Compound & Symmetry & Method & Average volume per atom [Å³/atom] \\
\hline
Fe$_{3}$Bi & Pm-3m & r²SCAN & 15.4 \\